Crystal & System & Functional & Remark & Result \\
\hline
the transition state of the gas-phase oxidative addition RhCl(CO) + CH3OH → RhH(CH3O)Cl(CO) & singlet path & ωB97X-D3(BJ) & - & imaginary frequency magnitude 1132 cm^-1; Rh···C separation in the additional bonding contact between the reactants 2.46 Å; Mayer bond order of the additional Rh–C bond between the two reactants 0.15; Rh···H separation in the additional bonding contact between the reactants 2.07 Å; Mayer bond order of the additional Rh–H bond between the two reactants 0.13; Hirshfeld partial charge summed over the first reactant's atoms 0.03 e \\
the transition state of the gas-phase reaction MoO2Br2 + Si(NH2)4 → MoO(OSi(NH2)3)(NH2)Br2 & singlet path; second reactant: a molecular model of an amino group; surface modeled: silicon nitride & ωB97X-V & another of the model's groups binds in the highest saddle, which may lie too low & imaginary frequency magnitude 51 cm^-1; Mo···N separation in the additional bonding contact between the reactants 2.45 Å; Mayer bond order of the additional Mo–N bond between the two reactants 0.37; Hirshfeld partial charge summed over the first reactant's atoms -0.16 e \\